Computed values

Compound	Symmetry	Theory	Formation energy [eV/atom]	observed
Ti4LaBa2NaO12	I4/mmm	r²SCAN	-3.35	-
SiS2	P42/nmc	r²SCAN+rVV10	-0.70	SiS2 (Ibam): formation enthalpy -250.6 kJ/mol, or -0.8658 eV/atom (298 K)
UCd2O5	C2/c	r²SCAN	-2.29	-
TiCa6O8	Fm-3m	HSE	-3.09	-
Y3BiSe2	P-3m1	r²SCAN	-1.69	-
Mo2VO6	P42/mnm	r²SCAN+U	-2.18	-
BiHg2Ce	P4/mmm	r²SCAN	-0.54	-
YScB2O6	R-3	r²SCAN+rVV10	-3.36	-
MnZn3S4	I-42m	r²SCAN+U	-1.00	-
ordered In0.5Al0.5Sb	P-4m2	HSEsol	-0.22	-
LuCu4In	F-43m	r²SCAN	-0.31	-
Sc3ZnC	Imma	r²SCAN	-0.53	-
Ga8IrSc2	P4/mmm	r²SCAN+rVV10	-0.55	-
As4S3	Pnma	HSE06+D3	-0.07	-
In2CaO4	Fd-3m	r²SCAN	-2.25	-
HfTe4	P4/mcc	r²SCAN	-0.58	-
SnCdAg2Se3S	Pc	r²SCAN+rVV10	-0.40	-
CuSr2O2Cl	R-3m	r²SCAN	-2.38	-
Ti3PbN	Cmcm	r²SCAN	-0.94	-
AlW3	Pm-3n	r²SCAN	-0.08	-
Te4O9	R-3	HSE06+D3	-0.97	-
TiPb3O5	P21	r²SCANh	-1.93	-
PbTaF7	P21/m	r²SCAN0	-3.32	-
Ba3IrN3	P63/m	r²SCAN	-0.62	-
Rh2Se3	Pbcn	r²SCAN	-0.51	-
Zr8O3N	P2/m	r²SCAN	-1.82	-
IrZnSr2O6	I4/m	r²SCAN	-2.02	-
ordered Mg0.75Zn0.25O	Pmn21	r²SCAN+rVV10	-2.59	-
ordered Mg0.25Zn0.75S	P-43m	HSEsol	-1.11	-
AlAgGeO4	R3c	r²SCAN	-1.93	-
Sc4ZrN5	I4/m	r²SCAN	-2.17	-
Pt3Ni5	P4/mmm	r²SCAN	-0.07	-